First-principles data

- ZrNb3C4 (space group I4/mmm): DFT (PBEsol) phonon-limited resistivity at 300 K 22 μΩ cm
- Cs3PS3 (space group R3m, rhombohedral), under uniaxial strain of -0.75% in the [1-100] direction: r2SCAN+D3(BJ) mean electronic relative permittivity 3.698, long-wavelength refractive index (mean over directions) 1.923
- RuPbTeO6 (space group P312, trigonal), (0001) plane strained biaxially by +1%: DFT (r2SCAN) largest spin moment on one atom 1.280 μB, energy relative to the unstrained cell 2.505 meV/atom, mean in-plane stress, positive in tension 2.810 GPa
- Ga3NAs2 (space group I-4m2), +1.5% biaxial strain in the (001) plane, other dimensions held: r2SCAN0 calculated smallest direct gap 1.069 eV